Computed values

r²SCAN+rVV10 predicts that an antiparallel bilayer of CdCl2 on HfSe2 with its upper layer shifted 7/12 of the cell's long diagonal from AbC CbA stacking (sites lettered from the bottom, anions in capitals, strained to a common lattice, AbC AcB is at 1/3) (remark: not checked against measurements) has a total energy minus that of the AbC AcB-stacked structure of 13.60 meV per unit cell, a spacing of the atomic planes bounding the van der Waals gap of 3.203 Å and an electrostatic potential offset between vacuum plateaus (top minus bottom) of 43.3 mV.

ωB97M-V without VV10//ωB97X-D3(BJ) gives gaseous MnCp(CO)2(PH3) (name: dicarbonyl(cyclopentadienyl)(phosphine)manganese) a μ of 3.04 D.

DD-r²SCAN predicts that the Si_La-N_O complex in A-type lanthanum(III) oxide (in its lowest form at each charge) (remark: its two charges lie on unlike sites or axes; not checked against measurements) has a charge-state transition level (0/2−) referenced to the VBM of 5.37 eV, a ∂(ε(0/-2) − E_VBM)/∂P of 31 meV/GPa and a pressure coefficient of the depth of the (0/-2) charge transition level below the conduction band edge of -28 meV/GPa.

DFT (r2SCAN) gives cleavage on the (111) plane of BP (space group F-43m) (cut between atomic planes 1.96 Å apart, with B outermost on one side and P on the other) (remark: may depend on the slab's thickness) a max. atomic magnetic moment (rigid cleavage, fully separated) of 0.32 μB.

r²SCAN+rVV10 predicts that a shorted capacitor of tetragonal (P4mm) KNbO3 (001) between VN(001) electrodes (16 cation planes thick, ending in NbO2 below and KO above, rock-salt VN strained to fit the film, started as one domain, polarized toward the top interface, polarity named as it started) (remark: not checked against measurements; the film split into two opposed domains, so its polarization and field are only means; carriers spilled into the film in r2SCAN+rVV10, so barriers and fields reflect a pinned band edge, not the interface) has a zero-field out-of-plane polarisation of the structure at the centre of the film of -1.4 μC cm⁻².

ωB97M-V/SMD//B3LYP-D4 gives the first transition state in the aqueous cleavage of the Al-N bond of AlF2(H2O)-NHAl(OH)2(H2O) (a cluster model of AlN) by F⁻ (3 further explicit waters, etchant at 1 mol/L, a path on which the metal first binds the new group; at this point: Al-F forms and 2 H transfers) a Wiberg bond order between the central Al and the leaving N of 0.46, a q_IAO(central Al) of 1.56 e, a charge of the departing N atom in the intrinsic atomic orbital basis of -1.06 e and a Wiberg bond index (WBI) for the incipient Al–F bond of 0.15.

HSE06-D3(BJ)//r²SCAN+rVV10 gives the etch step (*Si)Ge(OH)3 + H2O(g) + H2O(g) → *SiH + Ge(OH)4(g) + H2O(g) (H2O breaking the last Ge-Si back bond, with a second H2O as the proton's relay; once the site has reacted with 2 H2O) on Si0.5Ge0.5(100)-2×1 with one H saturating the dangling bond of each dimer atom (at the Ge that starts bonded to O at 1.78, O at 1.79, O at 1.80 and Si at 2.39 Å, whose 2.39 Å bond breaks, 1.22 nm² cell) (remark: not checked against measurements; may include the relief of strain in an etched pit; one random arrangement of the alloy) a relative energy of the separated products (separated reactants = 0) of 0.27 eV, a ΔE_rxn from isolated reactants to adsorbed products (before desorption) of -0.68 eV and a product desorption energy (total for both gas molecules) of 0.95 eV.

DFT (r2SCAN) predicts that interstitial O near the interface of amorphous HfO2 on amorphous InGa3Zn2O8 (1.1 Å into the amorphous InGa3Zn2O8 from interface 1, bonded to 1 Hf + 1 O at charge +2, bonded to 1 Ga + 1 Hf + 1 In at charge -2) (remark: one site in one model; the glass itself may hold the carrier; the same calculation in HSE06 missed its lab check) has a trap energy E_T − E_V for the +1/0 transition, with respect to the a-InGa3Zn2O8 valence band of 0.63 eV.

rev-vdW-DF2 gives an ordered monolayer of the thiol C6H6S (R-SH → RS* + ½ H2, R = phenyl) on clean Al(111) single-crystal surface (remark: this kind of calculation missed its lab check) an optimal packing density among 3.63, 4.15 and 4.84 (lowest energy per molecule) of 3.63 molecules/nm².

RPBE//rev-vdW-DF2 predicts that SiH2I2* on Si-terminated tetragonal WSi2(112) with O* preadsorbed at 12.9 nm⁻² (1.24 nm² cell) (remark: the same calculation in rev-vdW-DF2 missed its lab check on clean surfaces; the surface itself rearranges; it may split as it lands; may include a further rebuilding of the surface) has a surface binding energy of the adsorbate, E_b (negative if bound) of 0.32 eV.

harmonic transition-state theory on rev-vdW-DF2 gives the reaction Ir(MeCp)(cod)* → Ir(cod)* + (MeCp)* on Ir(111) precovered with 7.4 O per nm² (1.61 nm² cell, cod: 1,5-cyclooctadiene) (remark: this method missed its lab check on clean surfaces' barriers; any barrier to entering the layer is left out; DFT didn't follow the whole path; may be too fast, as any rise to the separated fragments isn't counted) a log10 of the reactive sticking coefficient at 300 °C, neglecting site blocking by the layer of -6.4.

ωB97X-D3(BJ) gives gaseous Pt(CO)2(NMe3) (name: dicarbonyl(trimethylamine)platinum) a center-to-ligand Pt-C separation of 1.891 Å, a R_Pt–N of 2.321 Å, a C–Pt–C interatomic angle of 129 deg and a θ_C-Pt-N of 116 deg.

hybrid DFT (HSE06) predicts that the point defect Co_Ti in rutile titanium(IV) oxide (space group P42/mnm) (net spin 2 μB at charge +1 and 1 μB at charge 0) (remark: one charge is never the lowest (negative U); the same atoms are lower as another defect; a real capture probably passes through an excited state; depends on the cell's size; from an extrapolated curve; such barriers missed their lab check, and real ones can be far lower) has a Marcus activation energy for electron capture by the defect in charge state +1 of 0.66 eV.

ωB97M-V/SMD//B3LYP-D4 with no outer waters predicts that [MoO(H3SiO4)(OH)2(H2O)2] in aqueous solution (distorted octahedral, doublet, ligand bound by 1 O, protonated at O ×3; ligand, in any protonation state: silicate) has a Wiberg index of the molybdenum–oxygen bond to the ligand of 0.58, a WBI(Mo–O_oxo) of 1.86, a smallest WBI between Mo and coordinated OH⁻ of 0.71, a largest Mo–O(hydroxo) Wiberg bond index of 0.75, a min. Mo–O(aqua) Wiberg bond order (WBO) of 0.10 and a highest Wiberg bond index (WBI) between Mo and a coordinated water molecule of 0.32.

hybrid DFT (HSE06) gives the Ti_Hf-Sc_Hf complex in ordered Hf0.5Zr0.5O2 (space group Pc) (polar orthorhombic phase, Hf and Zr in alternate (001) planes, charge 0, spin 1/2, about C1 symmetry, nucleus: Zr with 7 O at 2.02 to 2.29 Å, 2.28 Å from the atom with the most spin) (remark: not checked against measurements; a lower, rearranged state exists) a C_Q(⁹¹Zr) of -36.4 MHz and a nuclear quadrupole coupling asymmetry η of 0.50.

r²SCAN+rVV10 gives a tungsten adatom on niobium (100) (remark: this method missed its lab check on barriers; the program warned about an electronic state) a lowest-barrier direction's hop activation energy of 1.317 eV.

DD-PBE0 on HSE06 geometries gives the Sn_Hf-Ba_Hf complex in monoclinic hafnium dioxide (charge -1, spin 1/2, about C1 symmetry, nucleus: Hf with 7 O at 2.02 to 2.32 Å, 2.11 Å from the atom with the most spin) a local spin population from Voronoi analysis of -0.001 electrons.

rev-vdW-DF2 predicts that CH3OH(ads) → CH2OH(ads) + H(ads) on Mo(321) at a CO precoverage of 9.0 nm⁻² (1.11 nm² cell) (remark: this method missed its lab check on clean surfaces' barriers; the layer has a lower arrangement that the search missed; the search may have missed a lower arrangement of the layer; any barrier to entering the layer is left out) has an E_TS relative to the gas-phase reactant of 0.00 eV.

HSE06 (relaxed in HSE06) predicts that a single F-for-O substitution in an amorphous oxide with cation composition In:Ga:Zn = 3:1:2 (remark: a learned potential made the glass; not checked against measurements; some sites trap no further electrons; some of its traps are shallow in r2SCAN, and may ionise in a larger cell) has a standard deviation among sites of the thermodynamic charge transition level (+1/-1) of 0.39 eV.

DFT (r2SCAN) gives the point defect Ru_i in tetragonal magnesium difluoride a Bader charge of the Ru atom in charge state -2 of -1.31 e.

ωB97M-V//r²SCAN+rVV10 gives the reaction Al(CH3CN)* + CH3CN(g) → Al(CH3CN)2* at a top Al atom (originally bonded to 3 F and 3 O) on fluorinated α-Al2O3(0001) with 10.2 F/nm² (in a rebuilt form of the surface, 1.37 nm² cell) (remark: not checked against measurements; a state may be metastable; the surface has many rebuilt forms, and lower ones may exist) a ligand uptake energy (negative = exothermic) of -0.96 eV.

rev-vdW-DF2 predicts that SiH(ads) on Ti5Si3(0001), mixed Si–Ti termination (1.44 nm² cell) has a WF at 12.5 per nm² of 4.39 eV, an average QTAIM (Bader) charge per adsorbate at 12.5 nm⁻² of -0.22 e, a WF at 14.6 per nm² of 4.34 eV and an average QTAIM (Bader) charge per adsorbate at 14.6 nm⁻² of -0.18 e.

hybrid DFT (HSE06) gives an O vacancy near the interface of Al2O3 on As-terminated GaAs(001) (5.9 Å into the amorphous Al2O3 from interface 1, the upper As-terminated (001) face of GaAs against Al2O3, at a site bonded to 3 Al) (remark: one site in one model; shallow levels aren't counted) a charge state stable throughout the band gap of GaAs of 0.00 e.

HSE06 on r²SCAN geometries gives an O atom (bonded to 1 In and 2 Ga; 3.51 Å from the defect) (the higher in coupling of 2 such) at an O vacancy (charge +2; the missing O was bonded to 2 In and 1 Ga; nearest metals In at 1.6 Å, Ga at 2.6 Å, In at 2.6 Å, Ga at 3.1 Å and Ga at 3.6 Å) in a-InGaO (In:Ga = 1:2) (remark: such values missed their lab check; a learned potential made the glass; includes a lasting rearrangement of the glass) a ¹⁷O NMR quadrupolar coupling parameter C_Q of 4.95 MHz.

hybrid DFT (HSE06) gives the point defect Pd_Zn in wurtzite zinc monoxide (charge +1, 3 unpaired electrons) a distance between Pd and its 3 nearest O neighbours of 2.04 Å, a spring constant along the Pd–O axis for each of the 3 nearest O atoms of 8.0 eV/Å², an interatomic distance r(Pd–O) to the 4th closest O atom of 2.06 Å and a k_stretch(Pd–O) for the 4th nearest O of 7.4 eV/Å².

HSE06 on r²SCAN+rVV10 geometries gives Gd-doped antipolar orthorhombic Pbca HfO2 with 6.25% Gd on the cation sites and 1.56% charge-compensating O vacancies on the O sites (clamped to the polar phase's (111) plane at +2% biaxial strain, in its own lowest orientation, one quasi-random Hf30Gd2O63 cell) (remark: not checked against measurements; 4f levels left out) a theoretical energy gap (counting any defect levels) of 5.7 eV.

RPBE//rev-vdW-DF2 gives Al(CH2CHCH2)Cl2/NiAl(100) (Al-terminated) (remark: the same calculation in rev-vdW-DF2 missed its lab check on binding energies) a free energy of adsorption with harmonic vibrational contributions at 200 °C and 10 Pa of -0.43 eV, a free energy of adsorption with harmonic vibrational contributions at 300 °C and 10 Pa of -0.11 eV and a free energy of adsorption with harmonic vibrational contributions at 400 °C and 10 Pa of 0.20 eV.

LAK on r²SCAN geometries gives an O atom (bonded to 1 Ga and 3 Zn; 3.43 Å from the defect) at interstitial H (charge +1; as a hydroxyl; nearest metals Zn at 2.3 Å, Zn at 2.5 Å, Ga at 2.6 Å, Zn at 2.8 Å and Zn at 2.9 Å) in a-GaZnO (Ga:Zn = 1:2) (remark: such values missed their lab check; a learned potential made the glass) a ¹⁷O NMR quadrupolar coupling parameter C_Q of -3.85 MHz.

rev-vdW-DF2 predicts that the band of the Si-O stretch of O bonded to Hf and Si (mixed with the Hf-O stretch of O bonded to Hf and Si; one mode per cell) at the reacting site before the step O-Hf(NEtMe)(OH)2* + H2O → O-Hf(OH)3* + HNEtMe (earlier: Hf(NEtMe)4 binds at O-H and loses NEtMe as HNEtMe, then H2O replaces the grafted group's NEtMe with OH, releasing HNEtMe (twice)) on α-cristobalite SiO2(101) with 4.9 single silanols per nm² (1.6 nm² cell) (remark: such values missed their lab check in r2SCAN+rVV10) has a wave number (harmonic) of 1024 cm^-1.

PBEsol on HSE06 geometries predicts that N on O's site next to Si on Y's site in cubic Y2O3 (space group Ia-3) (charge +3, spin 1/2, on the Y site with 6 O at a mean 2.28 Å, about C1 symmetry, nucleus: Y with 6 O at 2.17 to 2.66 Å, 3.48 Å from the atom with the most spin) has a local spin population from Voronoi analysis of 0.006 electrons.

rev-vdW-DF2 gives CuCp adsorbed on Al/Cu-terminated θ-CuAl2(101) a closest Cu(ads)–Al(surf) contact of 2.40 Å, a minimum Cu(ads)-Cu(surf) bond distance of 2.56 Å, a closest C(ads)–Al(surf) contact of 2.15 Å, a length of the Cu–C bond in the adsorbed state of 2.33 Å and a d_max(C-C) within the adsorbate of 1.46 Å.

DFT (r2SCAN) gives the point defect In_Nb in Nb4N3 (space group I4/mmm) (the lowest of the inequivalent sites, rich limits set by the pure elements or spontaneous vacancies, ignoring other compounds) (remark: not checked against measurements) a defect formation energy of dissolved In, Nb-rich chemical potentials, bulk In reference of 3.37 eV and a defect formation energy of dissolved In, N-rich chemical potentials, bulk In reference of 1.75 eV.